We ran DFT (r2SCAN) on CoNb4S8 [P63/mmc] and found that its ρλ product along the least favorable axis is 122 ×10⁻¹⁶ Ω m².
When LaEuPd4Si4 [P4/mmm] is calculated with DFT (r2SCAN), the mean atoms-in-molecules (AIM) basin volume for La is 20.5 Å3, the mean atoms-in-molecules (AIM) basin volume for Eu is 18.2 Å3, the mean atoms-in-molecules (AIM) basin volume for Pd is 19.2 Å3 and the mean atoms-in-molecules (AIM) basin volume for Si is 16.3 Å3.
When Li2EuSiS4 [I-42m] is calculated with hybrid DFT (HSE06), the theoretical band gap is 2.63 eV.
When MgPd4Pt2 [C2/m] is calculated with DFT (r2SCAN), the density of states at the Fermi energy is 1.07 per eV per atom.
We ran DFT (r2SCAN) on Mg2Cu2Ga3 [C2/m] and found that its E_f is -0.17 eV/atom.
We ran DFT (r2SCAN) on TaNbZn2 [P4/mmm] and found that its Im ε_inter at ħω = 3 eV is 21 and its Im ε_inter at ħω = 5 eV is 6.1.
We ran r²SCAN+rVV10 on strontium fluoride iodide (SrIF) [P4/nmm] and found that its conduction-band effective mass parallel to the ab plane is 0.58 m_0 and its electron effective mass along the c axis is 0.69 m_0.
When BaInOsO6 [P312] is calculated with hybrid DFT (HSE06), the theoretical smallest direct gap is 1.47 eV.
When C14H10CdN6S2 [P-1] is calculated with r²SCAN+rVV10, the nearest-neighbour bond length d(C–H) is 1.08 angstrom, the nearest-neighbour bond length d(C–N) is 1.17 angstrom, the shortest C–C bond length is 1.38 angstrom, the nearest-neighbour bond length d(C–S) is 1.64 angstrom and the nearest-neighbour bond length d(Cd–N) is 2.30 angstrom.
When CuC10N2H6Br6 [P-1] is calculated with r²SCAN+rVV10, the Bader partial charge averaged over Cu sites is 0.94 e, the Bader partial charge averaged over C sites is 0.22 e, the Bader partial charge averaged over N sites is -1.32 e, the Bader partial charge averaged over H sites is 0.12 e and the Bader partial charge averaged over Br sites is -0.20 e.
When SrCaZnSbAs [Cmc21] is calculated with r²SCAN+rVV10, the elastic stiffness C11 is 102 GPa, the elastic stiffness C12 is 33.9 GPa, the elastic stiffness C13 is 30.7 GPa, the elastic stiffness C22 is 75.0 GPa, the elastic stiffness C23 is 28.6 GPa and the elastic stiffness C33 is 63.4 GPa.
We ran DFT (r2SCAN) on Zn3Ga2Se6 [R3] and found that its conduction-band effective mass parallel to the ab plane is 0.20 m_0 and its electron effective mass along the c axis is 0.17 m_0.